Calculated properties

SevenNet-l3i5 (machine-learned potential) predicts that Cs2Pt3S2Se2 in Fmm2 (uniaxial strain ∥ [100]: -3%) has an atomic volume of 30.2 Å³/atom.
PET-OMAD-S (machine-learned potential) gives Sn4S3Te in R-3m (remark: without LO-TO splitting) a highest optical phonon frequency at Γ of 217 cm⁻¹.